Task: estimate the r²SCAN on HSE06 geometries result for a complex of a Zr substitutional on Hf and an In substitutional on Hf in baddeleyite-type hafnium(IV) oxide (charge +1, spin 1, about C1 symmetry, nucleus: O with 1 Zr at 2.15 Å, 1 In at 2.20 Å and 1 Hf at 2.28 Å, with the most spin) (remark: in a test radical the isotropic part was over 25% off the all-electron value).
Answer: isotropic ¹⁷O hyperfine coupling a -41.3 MHz and axial ¹⁷O hyperfine coupling b (A∥ = a + 2b) -50.8 MHz